Simulation summary

According to DFT-PBE, Zr₂PTe₂ in R3̄m, #166 has a mass per unit volume of 5.96 g/cm³, an energy above the convex hull of competing phases of -33 meV atom⁻¹, a cohesive energy of 5.28 eV/atom and a N(EF) of 0.387 per eV per atom.

At the r²SCAN+rVV10 level, Hf₃N₂ in P3̄m1, #164 shows a mass per unit volume of 13.64 g/cm³, an energy above the convex hull of competing phases of 98 meV atom⁻¹, a cohesive energy of 7.51 eV/atom and a N(EF) of 0.49 per eV per atom.

At the DFT-PBE level, rhombohedral double perovskite Ba₂BiSbO₆ shows a mass per unit volume of 7.21 g/cm³, an energy above the convex hull of competing phases of -28 meV atom⁻¹ and a cohesive energy of 4.78 eV/atom.

At the DFT-PBE level, NaBaAs in P6₃/mmc, #194 shows a mass per unit volume of 4.23 g/cm³, an energy above the convex hull of competing phases of 56 meV atom⁻¹ and a cohesive energy of 2.81 eV/atom.

At the r²SCAN+U+rVV10 level, Rb₂CrBrCl₃ in Aea2, #41 shows a mass per unit volume of 3.29 g/cm³ and an energy above the convex hull of competing phases of 2 meV atom⁻¹. Experimentally, Rb2CrBrCl3 (phase not stated) has a density of 3.26 g/cm³.

According to DFT (r2SCAN), BaNi₄Ge₄ in I4/m, #87 has a mass per unit volume of 7.37 g/cm³, an energy above the convex hull of competing phases of 83 meV atom⁻¹, a cohesive energy of 4.34 eV/atom and a N(EF) of 0.42 per eV per atom.

At the DFT (r2SCAN) level, K₄Nb₃O₈(OH)₂ in Amm2, #38 shows a mass per unit volume of 4.27 g/cm³, an energy above the convex hull of competing phases of 18 meV atom⁻¹, a cohesive energy of 5.34 eV/atom and a N(EF) of 0.16 per eV per atom.

At the r²SCAN+rVV10 level, Cs4MoO5 in I-4 shows a mass per unit volume of 4.32 g/cm³ and a cohesive energy of 4.29 eV/atom.

According to DFT (r2SCAN), Cs2U3Si2O13 in R-3m has a mass per unit volume of 6.01 g/cm³ and a cohesive energy of 6.34 eV/atom.

According to r²SCAN+rVV10, CoO(OH)·H2O in P1 has a mass per unit volume of 3.79 g/cm³, an energy above the convex hull of competing phases of 42 meV atom⁻¹ and a cohesive energy of 4.09 eV/atom. Measurements on Co(OH)3 (phase not stated) find a density of 4.46 g/cm³.

According to DFT (r2SCAN), SrAu₄In₄ in P4/nbm, #125 has a mass per unit volume of 9.95 g/cm³, an energy above the convex hull of competing phases of 71 meV atom⁻¹, a cohesive energy of 3.21 eV/atom and a N(EF) of 0.28 per eV per atom.

According to DFT (r2SCAN), PbRuO3 in Imma has a mass per unit volume of 9.56 g/cm³, an energy above the convex hull of competing phases of 101 meV atom⁻¹, a cohesive energy of 4.66 eV/atom and a N(EF) of 0.30 per eV per atom.

According to r²SCAN+U, NaCa3MnO5 in C2/m has a mass per unit volume of 3.64 g/cm³ and an energy above the convex hull of competing phases of 73 meV atom⁻¹.

At the DFT (r2SCAN) level, Cs₂TlAlF₆ in Fm3̄m, #225 shows a mass per unit volume of 5.49 g/cm³, an energy above the convex hull of competing phases of -24 meV atom⁻¹ and a cohesive energy of 4.44 eV/atom.

According to r²SCAN+rVV10, K4CuO2Br2 in Ibam has a mass per unit volume of 2.95 g/cm³, an energy above the convex hull of competing phases of 72 meV atom⁻¹ and a cohesive energy of 3.33 eV/atom.

According to DFT (r2SCAN), Zr₂TlN MAX phase has a mass per unit volume of 9.40 g/cm³, an energy above the convex hull of competing phases of -27 meV atom⁻¹, a cohesive energy of 5.68 eV/atom and a N(EF) of 0.44 per eV per atom. When Zr2TlN (P63/mmc) is measured, the density is 9.6 g/cm³ (M2AX (211 MAX phase), theoretical density from lattice parameters).

At the DFT (r2SCAN) level, LiMnAs in Fddd shows a mass per unit volume of 4.20 g/cm³ and a cohesive energy of 3.25 eV/atom. In the lab, LiMnAs (LiMnP type, P4/nmm) shows a density of 4.02 g/cm³ (measured density).

According to r²SCAN+U, Bi₂ZnTiO₆ (bismuth zinc titanate) in I4mm, #107 has a mass per unit volume of 7.82 g/cm³.

According to DFT (r2SCAN), Cu5Au4O11 in C2 has a mass per unit volume of 8.33 g/cm³ and a cohesive energy of 3.63 eV/atom.

According to DFT-PBE, Mn₂IrPt in Fm3̄m, #225 has a mass per unit volume of 14.27 g/cm³, an energy above the convex hull of competing phases of 206 meV atom⁻¹, a cohesive energy of 5.36 eV/atom and a N(EF) of 0.46 per eV per atom.

At the DFT (r2SCAN) level, spinel mercury thiochromite shows a mass per unit volume of 5.27 g/cm³, an energy above the convex hull of competing phases of -39 meV atom⁻¹ and a cohesive energy of 3.60 eV/atom. When HgCr2S4 (Fd-3m) is measured, the density is 5.32 g/cm³ (spinel).

According to r²SCAN+rVV10, CsI3 in R-3m has a mass per unit volume of 4.68 g/cm³, an energy above the convex hull of competing phases of 22 meV atom⁻¹ and a cohesive energy of 2.22 eV/atom. When CsI3 (Pnma) is measured, the density is 4.47 g/cm³.

According to DFT (r2SCAN), RhCuZn₂ in P4/mmm, #123 has a mass per unit volume of 9.56 g/cm³, a cohesive energy of 3.37 eV/atom and a N(EF) of 0.286 per eV per atom.

According to r²SCAN+U, LiMn₂O₄ (lithium manganese(III,IV) oxide) in P2/m, #10 has a mass per unit volume of 3.96 g/cm³. In experiments on LiMn2O4 (spinel, Fd-3m), the density is 4.2 g/cm³ (theoretical (X-ray) density).